Calculated properties

Sn4S5 (space group I4/m) by PET-OMAD-S (machine-learned potential) => shear modulus (Hill average) 20.59 GPa, Young's modulus (Hill average) 54.59 GPa, elastic constant C11 88.00 GPa, elastic constant C12 27.55 GPa, elastic constant C13 30.80 GPa, elastic constant C33 119.6 GPa
SrFeN$_2$ (space group P2$_1$/c) by PBEsol => volume 13.9 Å³ per atom